DFT results

Within PBEsol, RuCo2Si (space group Fm-3m) (in the Co2FeSi lattice) is found to have a computed VBM–CBM gap of 0.00 eV.
GeSi5 (space group Cm) (+1.2% biaxial strain in the (001) plane) was studied in PBE0@PBE, where its computed VBM–CBM gap equals 1.56 eV.
Within HSE06, a 2D slab of BiLiBr4 (-0.5% equibiaxial in-plane strain) is found to have a computed VBM–CBM gap of 3.34 eV.
Within HSE03, ordered GaP0.2As0.8 (space group R3m) (biaxial ε_∥ = +1.5%, (0001) plane) is found to have a computed VBM–CBM gap of 1.13 eV. Experiment gives unstrained GaP0.2As0.8 (alloy, F-43m) a band gap of 1.65 eV (300 K, direct, electroreflectance).
NbMo3S4Se4 (space group P3m1) (+1.5% biaxial strain in the (0001) plane) was studied in GFN1-xTB (tight binding) (remark: doubtful: it relaxed to a cell whose proportions differ from the given one's by over 8%), where its computed VBM–CBM gap equals 0.00 eV.
Within HSE06@PBE, CO2 (space group C2/c) is found to have a computed VBM–CBM gap of 9.20 eV.
Within PBEsol, BaNi2AsSb (space group I4mm) is found to have a computed VBM–CBM gap of 0.00 eV.
simple cubic elemental antimony (3 GPa) was studied in r2SCAN, where its computed VBM–CBM gap equals 0.00 eV. Experiment gives Sb (amorphous) at ambient pressure a band gap of 0.1 eV.
Within PBE+D3(BJ), PbGeF8 (space group C2/m) is found to have a computed VBM–CBM gap of 1.80 eV.
Within rev-vdW-DF2, TiSi3C3Sn (space group P3m1) is found to have a computed VBM–CBM gap of 0.00 eV.
Within vdW-DF-cx, GaAlIn2N4 (space group Pm) is found to have a computed VBM–CBM gap of 0.54 eV.
Within HSEsol, zirconium(IV) silicate (ZrSiO4) (space group Cmmm) is found to have a computed VBM–CBM gap of 3.09 eV. Experiment gives ZrSiO4 (amorphous) a band gap of 6.0 eV.
Within HSE03, wurtzite aluminium nitride (space group P63mc) is found to have a computed VBM–CBM gap of 5.30 eV. Experiment gives it a band gap of 6.2 eV (2H, direct).
CoNi2Si6 (space group P-3m1) (-3% biaxial strain in the (0001) plane) was studied in r2SCAN+rVV10, where its computed VBM–CBM gap equals 0.00 eV.
Within LDA, MoTiN2O2 (space group C2/m) (under biaxial strain of +1% in the (010) plane, other dimensions fixed) is found to have a computed VBM–CBM gap of 1.51 eV.
α-quartz SiO2 (space group P3121) (-1% biaxial strain in the (0001) plane) was studied in HSE06, where its computed VBM–CBM gap equals 7.73 eV. Experiment gives unstrained SiO2 (quartz, P3121) a band gap of 9.0 eV (approximate).